PtTiS₄ (space group P2/m); vdW-DF-C09; hole mass (harmonic mean over directions) 0.544 m_e
ZrAu₃NaTe₄ (space group P4̄2m), -3.6% biaxial strain in the (100) plane; mTASK (remark: doubtful); hole mass (harmonic mean over directions) 0.549 m_e
Ba2ZnWO6 (space group Fm-3m); r2SCAN+rVV10 (remark: doubtful); hole mass (harmonic mean over directions) 0.832 m_e
Ga2TeS (space group R3m), -3% uniaxial strain along [1-100], other dimensions held; rev-vdW-DF2 (remark: doubtful); hole mass (harmonic mean over directions) 0.275 m_e
ZnBa₃P₂O (space group P4/mmm); MS-B86bl; hole mass (harmonic mean over directions) 0.412 m_e
C₅H₅FIN (space group P2₁/m), at 4.5 GPa; HSE06+D3 (remark: doubtful); hole mass (harmonic mean over directions) 1.333 m_e
antifluorite Mg₂C, -0.75% biaxial strain in the (001) plane; TASK; hole mass (harmonic mean over directions) 0.698 m_e
HfLa₂MgO₆ (space group R3̄), on the lattice of MgLa2GeO6; vdW-DF-cx; hole mass (harmonic mean over directions) 1.049 m_e